Computed values

pristine surface of amorphous InGaZnO4, O atom (in C2H3O2; bonded to C, and to In of the surface) of reacted acetic acid (split into C2H3O2 (on In and Zn) and H (on O)), areal coverage of 0.86 per square nanometer
functional: PBEsol ΔSCF on r²SCAN+rVV10 geometries
remark: not checked against measurements; one small patch, and a learned potential made the glass; other products may be lower
O 1s binding energy shift relative to O bonded to C in gas-phase AcOH: -0.35 eV